DFT results

Crystal, Symmetry, System, Theory, Result
tetragonal AlKTe2, I4/mcm, +1% equibiaxial strain in (001), GLLB-SC, calculated band gap 3.2 eV
hexagonal close-packed osmium, -, "+3% (11-20) biaxial strain, out-of-plane dimension fixed", SevenNet-l3i5 (machine-learned potential), "energy relative to the unstrained cell 65.89 meV/atom; mean in-plane stress, positive in tension 22.49 GPa"
Sc3InN4, P21/m, -0.75% uniaxial strain along [100], r2SCAN, lattice constant a 5.515 Å; lattice constant b 3.232 Å; lattice constant c 10.68 Å; density 5.413 g/cm³; mean distance to the nearest neighbour 2.241 Å; shortest distance from In to its first shell of neighbours 2.303 Å
Ti2O3, R3m, -, RPBE, density of states within about 0.2 eV of the Fermi level 0.630 states/eV per atom; spin polarisation near the Fermi level 22.60 %; largest spin moment on one atom 0.728 μB
hexagonal cuprous hydride (CuH), P63mc, -1% equibiaxial strain in (10-10), GW (G0W0@PBEsol), calculated smallest direct gap 1.669 eV
tetragonal Mn5B2Si, I4/mcm, -, PBE, volume 10 Å³/atom
orthorhombic MoAl, Cmmm, in the TiMo lattice, MACE-MPA-0 (machine-learned potential), lowest optical phonon at the zone centre (negative if imaginary) -81.40 cm⁻¹
orthorhombic potassium bismuth disulfide (KBiS2), Imma, -, r2SCAN, energy of formation -0.8 eV/atom